When the reaction TiF4* + AlI3* → AlFI3* + TiF3* on Al-terminated Al3Ti(110) is calculated with optB88-vdW//rev-vdW-DF2 (remark: this method puts whole depositions too far uphill), the Δ_rE for separately adsorbed species is 1.19 eV.

We ran rev-vdW-DF2//r2SCAN+rVV10 on the reaction HfCl4 → HfCl3* + Cl* at a full inhibitor layer of methanethiol (bound by MeSH → CH3S* + ½ H2; 8.1 per nm²) on clean W(110) surface (A = 1.48 nm² per cell) (remark: not checked against measurements; a product has no bond to the surface, and might desorb; other bonds change too; the inhibitors move aside, over an unknown barrier) and found that its ΔE, separated reactants → adsorbed products is -0.75 eV.

We ran optB88-vdW//rev-vdW-DF2 on the step from cyclo[C(C)CHCHCHCH]* and O* (initial state) to cyclo[C(C)CCHCHCH]* and OH* (final state) on the Ir(211) facet (remark: not checked against measurements) and found that its Δ_rE for separately adsorbed species is 0.26 eV.

We ran rev-vdW-DF2 on the reaction Ti(CH3CH(CH3)O)2(NH)* → Ti(CH3CH(CH3)O)2* + NH* on N/Ti-terminated TiN(100) (remark: this method puts whole depositions too far uphill) and found that its Δ_rE for separately adsorbed species is 1.79 eV.

We ran HSE06-D3(BJ)//r2SCAN+rVV10 on the reaction WCl5 → WCl4* + Cl* on OH-terminated amorphous HfO2 (6.7 OH nm⁻²) (A = 1.19 nm² per cell) (remark: not checked against measurements; one patch of a glass that a learned potential made; other bonds change too) and found that its ΔE, separated reactants → adsorbed products is -3.94 eV.

We ran r2SCAN+rVV10//rev-vdW-DF2 on the reaction CH2NCH* → CH2N* + CH* on Ru/Si-terminated CsCl-type RuSi(110) (remark: not checked against measurements) and found that its Δ_rE for separately adsorbed species is -0.60 eV.

We ran r2SCAN+rVV10//rev-vdW-DF2 on the step from cyclo[C(CHCH)CCHCHCHCH]* and O* (initial state) to cyclo[C(CHCH)CCCHCHCH]* and OH* (final state) on the Mo(321) facet (remark: not checked against measurements) and found that its Δ_rE for separately adsorbed species is -0.20 eV.

When the reaction Mo(MeCp)(CO)2(NO) → Mo(MeCp)(CO)(NO)* + CO* (Mo(MeCp)(CO)2(NO) = dicarbonyl(methylcyclopentadienyl)(nitrosyl)molybdenum) on clean Pt(111) surface (A = 1.07 nm² per cell) is calculated with optB88-vdW//r2SCAN+rVV10 (remark: not checked against measurements; its electronic state is in doubt), the ΔE_rxn (separated reactants → adsorbed products, surface annealed) is -3.72 eV.

When the ligand transfer F* + AlCl(CH3)2 → CH3* + AlFCl(CH3), which hands CH3 to a top Al atom (originally bonded to 4 F and 2 O) on glassy AlOF (surface area of 1.39 nm² per cell) is calculated with r2SCAN+rVV10 (remark: not checked against measurements; one site of one small amorphous model; the starting site has a lower form), the energy of reaction between the separated reactants and the separated products is 0.34 eV, the reaction energy from the separated reactants to the adsorbed products, before desorption is -1.94 eV and the E_des of the gaseous product is 2.28 eV.

We ran r2SCAN+rVV10//rev-vdW-DF2 on the reaction TiHCpCl2* + H* → TiCpCl2* + H2* on Al-terminated γ-TiAl(110) (remark: this method puts whole depositions too far uphill; the energy of spin polarization is rev-vdW-DF2's; the slab's lower magnetic state isn't used) and found that its Δ_rE for separately adsorbed species is 0.98 eV.

When CCC* dissociation to C2* + C* on MnP-type RhSi(011) (Si termination, b < a < c setting) is calculated with optB88-vdW//rev-vdW-DF2 (remark: not checked against measurements), the Δ_rE for separately adsorbed species is 0.92 eV.

When the reaction SiCl2CH3* → SiClCH3* + Cl* on Si-terminated tetragonal MoSi2(112) is calculated with rev-vdW-DF2 (remark: not checked against measurements), the Δ_rE for separately adsorbed species is -0.29 eV.